First-principles data

r2SCAN gives Y$_2$Cu$_3$Zn$_4$ in Fmmm a real relative permittivity (n² − k²) at 633 nm of -14 and an ε$_2$ at 633 nm of 23.

r2SCAN+U gives Sr$_3$FeRuO$_7$ in I4mm a bulk modulus B of 125 GPa.

r2SCAN+rVV10 predicts that K$_3$Ag$_3$Ta$_2$S$_8$ in C2/c has a VB1–VB2 splitting of 0.00 eV.

r2SCAN predicts that Sr$_2$AgAu$_4$Si$_3$ in P$\bar{4}$m2 has a Sr 4d partial density of states at the Fermi level per eV per Sr atom of 0.33, an Ag 4d partial density of states at the Fermi level per eV per Ag atom of 0.044, an Au 5d partial density of states at the Fermi level per eV per Au atom of 0.11 and a Si 3p partial density of states at the Fermi level per eV per Si atom of 0.48.

r2SCAN+rVV10 shifted to the HSE06 gap gives C$_{26}$H$_{30}$N$_8$O$_6$S$_2$ in P$\bar{1}$ a n$_∞$ of 1.82, an optical dielectric constant of 3.32, an optical constant n at 589 nm of 1.92, an optical anisotropy Δn in the long-wavelength limit of 0.423, a 589 nm birefringence of 0.586 and a direct absorption onset at α = 1 μm⁻¹ of 2.77 eV.

r2SCAN+rVV10 predicts that BaCoGa in P4/nmm has a bulk resistivity times mean free path along the axis where the product is largest of 50.3 ×10⁻¹⁶ Ω m² and a spin polarisation of the current of 17 %.

r2SCAN+rVV10 gives LuCl3 in R-3 an in-plane electron effective mass m*$_{ab}$ of 1.3 m₀ and an effective mass of electrons along the crystallographic c axis of 8.9 m₀.

r2SCAN predicts that FeGaGe in Fddd has an average atomic basin volume of iron from Bader analysis of 11.8 Å3, an average atomic basin volume of gallium from Bader analysis of 15.2 Å3 and an average atomic basin volume of germanium from Bader analysis of 16.7 Å3.

r2SCAN predicts that Mg$_4$RhPtSn$_2$ in P$\bar{6}$m2 has a bulk modulus B of 92 GPa.

r2SCAN predicts that Nb3Si2 in P4/mbm has a ħω_p (intraband, unscreened) of 4.07 eV, a smallest principal value of unscreened ħω_p of 3.04 eV, a lowest plasmon excitation energy of 20.56 eV, a plasmonic quality factor −ε$_1$/ε$_2$ at 633 nm of 0.00, a total solar absorptance of an opaque surface of 43 % and a T$_{lum}$ (film thickness 10 nm) of 24 %.

r2SCAN+rVV10 gives LiBaNpSe$_3$ in Cmcm a heat of formation of -1.96 eV/atom.

r2SCAN predicts that Pd$_2$NiGa in Fmmm has a net magnetization of 0.00 μ_B/atom.

r2SCAN+U gives Na$_4$NpO$_2$(CO$_3$)$_3$ in Cc a net magnetization of 0.05 μ_B/atom.

r2SCAN+rVV10 gives C6H15ClN2S in P-1 a principal component of the electric field gradient at the sulfur site of -18.4 ×10²¹ V/m², an EFG asymmetry (S) of 0.98, a magnitude of C$_Q$(S) of 30.9 MHz, a highest nuclear quadrupole resonance frequency of sulfur of 17.8 MHz, a principal component of the electric field gradient at the chlorine site of 2.58 ×10²¹ V/m² and an EFG asymmetry (Cl) of 0.86.

r2SCAN+rVV10 shifted to the HSE06 gap gives tin(II) bromide (SnBr$_2$) in P6$_3$/m a n$_∞$ of 2.35, an optical dielectric constant of 5.50, an optical constant n at 589 nm of 2.49, an optical anisotropy Δn in the long-wavelength limit of 0.107, a 589 nm birefringence of 0.126 and a reciprocal dispersive power of 12.

r2SCAN gives MgPd$_2$Au in Fm$\bar{3}$m a CIELAB lightness L* of 80, a CIELAB a* of 2, a CIELAB b* of 3 and a C* of 4.